First-principles data

At the r²SCAN+D3(BJ) level, rhombohedral GaAlAsSb in R3m, no. 160 shows a formation energy of -0.4 eV/atom.